Computed values

Q: What does r2SCAN give for Fe5O6Cl3 (P-3m1, #164)?
A: The E_form is -1.36 eV atom⁻¹.

Q: What does DD-r2SCANH with spin-orbit coupling give for Ba2LaBiO6 (Fm-3m, #225)?
A: The DD-r2SCANH minimum direct gap minus fundamental gap is 0.43 eV.

Task: estimate the r2SCAN result for Os3Be2Si4 (Fddd).
Answer: volumetric mass density 10.82 g/cm^3, energy relative to the most stable decomposition products 227 meV atom⁻¹, energy of cohesion 5.90 eV atom⁻¹ and DOS at the Fermi level 0.55 per eV per atom

Q: What does PBE0 give for Na(ClO4)Ne4 (F-43m, #216)?
A: The magnetic moment is 0.00 μ_B/atom.

In the lab, CaVO3 (Pnma) shows a density of 4.291 g/cm³ (perovskite type, X-ray cell volume).
Q: What does r2SCAN+U give for orthorhombic CaVO3 (Pnma)?
A: The volumetric mass density is 4.29 g/cm^3 and the energy relative to the most stable decomposition products is -7 meV atom⁻¹.

Q: What does HSE06 give for BaY2CuO5 (Pnma)?
A: The calculated lowest direct bandgap is 3.78 eV.

Q: What does r2SCAN+rVV10 give for Cs2WZn2As4 (P4_2/mcm, #132)?
A: The magnetic moment is 0.00 μ_B/atom.

Q: What does r2SCAN+rVV10 give for Cr3VCl2F6 (C2/m, #12)?
A: The highest magnetic moment on any atom is 3.13 μ_B, the magnetisation μ0M is 0.43 T and the energy advantage of parallel spin alignment over the best alternative arrangement is -2 meV per magnetic atom.

Q: What does r2SCAN+U give for Rb2Fe2O5 (I2_13, #199)?
A: The volumetric mass density is 3.68 g/cm^3 and the energy relative to the most stable decomposition products is 206 meV atom⁻¹.

Q: What does r2SCAN give for MgAuGa (Pnma)?
A: The G is 26.1 GPa and the Young's modulus (Y) is 71 GPa.

Task: estimate the r2SCANh result for MnB2O4 (P2_1, #4).
Answer: Eg (r2SCANh) 4.66 eV and r²SCANh direct–fundamental gap difference 0.00 eV

Q: What does r2SCAN give for BiNiO3 (R3c, #161)?
A: The volume per atom is 11.4 A^3/atom.